First-principles data

compound & space group & case & method & remark & result & measured \\
\hline
3C-SiC & - & +3% uniaxial strain along [110] & GFN1-xTB (tight binding) & - & hole effective mass (harmonic mean over directions) 0.735 m0; energy relative to the unstrained structure 10.71 meV per atom; uniaxial stress (tension positive) 10.06 GPa & unstrained SiC (3C, F-43m): hole mass = 0.45 m_e \\
Hf2TiS5Se & - & sheet, on the lattice of Hf2ZrS5Se & DFT-PBE & - & hole effective mass (harmonic mean over directions) 0.230 m0 & - \\
NaLiI6O16 & P-4 & +0.8% biaxial strain in the (100) plane & DFT-PBE & doubtful & hole effective mass (harmonic mean over directions) 3.156 m0 & - \\
AsTaF$_{8}$ & Cmmm & at 2 GPa & PBE+D3(BJ) & doubtful & hole effective mass (harmonic mean over directions) 2.177 m0 & - \\
Cu1 Ga1 O4 Si1 & Cc, #9 & -0.5% biaxial strain in the (001) plane & DFT-r2SCAN & doubtful & hole effective mass (harmonic mean over directions) 5.842 m0 & - \\
Rb3Bi & Fm-3m & at 2 GPa & DFT-PBE & - & hole effective mass (harmonic mean over directions) 0.742 m0 & - \\
BN & P6$_{3}$/mmc & - & rVV10 & doubtful & hole effective mass (harmonic mean over directions) 1.176 m0 & - \\
Tl9Sb2AsS9 & P3m1 & +3% biaxial strain in the (11-20) plane, other dimensions held & DFT-PBE & doubtful & hole effective mass (harmonic mean over directions) 1.459 m0 & - \\
BiTaO$_{4}$ & Cmmm & - & DFT-PBEsol & - & hole effective mass (harmonic mean over directions) 0.392 m0 & - \\
LaBiAl$_{2}$O$_{6}$ & I$\bar{4}$2m & +1.5% uniaxial strain along [100], other dimensions held & DFT-r2SCAN & doubtful & hole effective mass (harmonic mean over directions) 1.384 m0 & - \\
KAg$_{2}$NbS$_{4}$ & I$\bar{4}$2m & - & DFT-PBE & doubtful & hole effective mass (harmonic mean over directions) 0.557 m0 & - \\
Tl2As2SnS6 & P-3 & +2.4% biaxial strain in the (0001) plane & DFT-PBE & - & hole effective mass (harmonic mean over directions) 1.466 m0; energy relative to the unstrained structure 8.280 meV per atom; mean in-plane stress σ$_{∥}$ (positive = tensile) 2.026 GPa & - \\
BaHfO2S & P4/mmm & - & DFT-PBE & doubtful & hole effective mass (harmonic mean over directions) 1.488 m0 & - \\
ZrSi$_{2}$GeO$_{8}$ & P$\bar{1}$ & - & LDA+U & - & hole effective mass (harmonic mean over directions) 1.610 m0 & - \\
Rb$_{2}$S$_{3}$ & Cmc2$_{1}$ & - & GLLB-SC & - & hole effective mass (harmonic mean over directions) 3.557 m0 & - \\
B$_{2}$NP & P$\bar{6}$m2 & - & rev-vdW-DF2 & - & hole effective mass (harmonic mean over directions) 0.116 m0 & - \\
LuCuF$_{2}$Cl$_{2}$ & P4mm & - & r2SCAN+rVV10 & doubtful & hole effective mass (harmonic mean over directions) 0.979 m0 & - \\
InAlP$_{2}$ & P3m1 & - & TASK & - & hole effective mass (harmonic mean over directions) 0.383 m0 & - \\
MgCd$_{2}$Se$_{3}$ & P2$_{1}$ & +1% uniaxial strain along [010] & DFT-r2SCAN & - & hole effective mass (harmonic mean over directions) 0.418 m0; energy relative to the unstrained structure 0.382 meV per atom; uniaxial stress (tension positive) 0.443 GPa & - \\
In2GaAlO6 & R3 & +2% uniaxial strain along [0001], other dimensions held & DFT-PBEsol & - & hole effective mass (harmonic mean over directions) 1.623 m0; energy relative to the unstrained structure 2.820 meV per atom; uniaxial stress (tension positive) 4.789 GPa & - \\
Pb$_{2}$ZrSnO$_{6}$ & P4/mmm & - & DFT-r2SCAN & doubtful & hole effective mass (harmonic mean over directions) 1.642 m0 & - \\
columbite TiO$_{2}$ & - & - & vdW-DF-cx & - & hole effective mass (harmonic mean over directions) 1.086 m0 & TiO2 (anatase, I41/amd): hole mass = 0.8 m_e \\
TlAsF$_{6}$ & R$\bar{3}$ & - & DFT (LDA) & - & hole effective mass (harmonic mean over directions) 3.785 m0 & - \\
kesterite Ag$_{2}$ZnSiSe$_{4}$ & - & +2% uniaxial strain along [100] & DFT-PBEsol & doubtful & hole effective mass (harmonic mean over directions) 0.837 m0 & - \\
InGaAlP$_{3}$ & Imm2 & +3% biaxial strain in the (001) plane & revPBE & - & hole effective mass (harmonic mean over directions) 0.236 m0; energy relative to the unstrained structure 13.23 meV per atom; mean in-plane stress σ$_{∥}$ (positive = tensile) 3.019 GPa & - \\
Bi2InSbS6 & R3m & - & r2SCAN+rVV10 & - & hole effective mass (harmonic mean over directions) 0.575 m0 & - \\
MoSe2 & - & sheet & DFT (LDA) & - & hole effective mass (harmonic mean over directions) 0.634 m0 & - \\
La$_{5}$LuO$_{9}$ & R3 & - & DFT-PBEsol & doubtful & hole effective mass (harmonic mean over directions) 2.371 m0 & - \\
LiScO$_{2}$ & P4$_{1}$2$_{1}$2 & - & DFT-PBEsol & - & hole effective mass (harmonic mean over directions) 4.787 m0; Voigt–Reuss–Hill shear modulus 19.72 GPa; E$_{VRH}$ 54.09 GPa; second-order elastic constant C$_{11}$ 74.78 GPa; second-order elastic constant C$_{12}$ 67.53 GPa & - \\
ScGe2TaO6 & Fm-3m & - & DFT-PBE & doubtful & hole effective mass (harmonic mean over directions) 1.554 m0 & - \\
θ-Al2O3 & C2/m & -2% biaxial strain in the (001) plane & revPBE+D3(BJ) & - & hole effective mass (harmonic mean over directions) 3.830 m0; energy relative to the unstrained structure 8.708 meV per atom; mean in-plane stress σ$_{∥}$ (positive = tensile) -7.495 GPa & - \\
NaPF$_{4}$ & Cmcm & on the lattice of NaBF4 & DFT-PBEsol & - & hole effective mass (harmonic mean over directions) 2.992 m0 & - \\